rhombohedral LaCuO3, Zn-on-Cu substitution (Zn_Cu), 1/8 substitution by r2SCAN+SOC → density of states within about 0.4 eV of the Fermi level 0.239 states/eV per atom